Ag1 S1 Sc2 (space group Cmcm)
functional: r2SCAN
mean Bader charge on scandium atoms: 1.59 e
mean Bader charge on silver atoms: -1.53 e
mean Bader charge on sulfur atoms: -1.64 e

CoGaRhS4 (space group P4122)
functional: r2SCAN
logarithmic derivative of the magnetic moment with respect to volume: 0.90
bulk modulus: 110 GPa

SrNi3Sn2 (space group C2/m)
functional: r2SCAN
average volume per atom: 19.9 A^3/atom

Al1 Mg2 Si1 (space group P2₁/m)
functional: r2SCAN
formation energy per atom: -0.01 eV atom⁻¹

C₁₇H₁₄O₃S (space group P1̄)
functional: r2SCAN+rVV10
3p-projected electron count per S site in the occupied bands: 1.5
DOS-weighted average of E − E_VBM over occupied S 3p states: -7.69 eV

Ag1 F4 Sc1 (space group P2₁/c)
functional: r2SCAN
electron effective mass: 0.65 mₑ

Ag2 La3 Si4 Zn2 (space group Immm)
functional: r2SCAN
real part of the dielectric function at 633 nm: 8.0
imaginary part of the dielectric constant at a wavelength of 633 nm: 21

In1 Mn1 Te3 Y1 (space group Cmcm)
functional: r2SCAN+rVV10
electron effective mass: 1.30 mₑ

AgVS2 (space group P-6m2)
functional: r2SCAN + SOC
MAE density: 0.0080 MJ/m³
magnetic anisotropy ΔE: 0.0035 meV per magnetic atom

Be4 Li1 Pt1 (space group F4̄3m)
functional: r2SCAN
Li-site Vzz: 0.00 ×10²¹ V/m²
Pt-site Vzz: 0.00 ×10²¹ V/m²
Be-site Vzz: -0.28 ×10²¹ V/m²
quadrupole asymmetry parameter for beryllium: 0.00
Be quadrupolar coupling constant CQ (absolute value): 0.362 MHz
highest nuclear quadrupole resonance frequency of beryllium: 0.181 MHz

Bi1 O6 Ra2 Ta1 (space group R3̄)
functional: r2SCAN
nearest-neighbour bond length d(Ta–O): 2.00 Å
nearest-neighbour bond length d(Bi–O): 2.35 Å
nearest-neighbour bond length d(Ra–O): 2.96 Å

Al1 Cu4 La2 Sn3 (space group P4̄m2)
functional: r2SCAN
Drude plasma energy ħΩ_p: 4.49 eV
rms Fermi velocity ⟨v_F²⟩^(1/2): 6.58 ×10⁵ m/s
resistivity–mean free path product (ρλ): 16.7 ×10⁻¹⁶ Ω m²
plasma frequency along the direction where it is lowest: 3.58 eV
Drude plasma energy (maximum over directions): 4.88 eV
product of resistivity and electron mean free path along the most favourable axis: 14.2 ×10⁻¹⁶ Ω m²